Computed values

| compound | symmetry | case | theory | shortest Al–As bond length at peak stress among bonds present in the unstrained crystal [Å] | longest Al-As distance at maximum stress among pairs that are neighbours in the undeformed lattice [Å] |
|---|---|---|---|---|---|
| aluminum arsenide | F-43m, cubic | in hydrostatic tension | r2SCAN | 2.85 | 2.85 |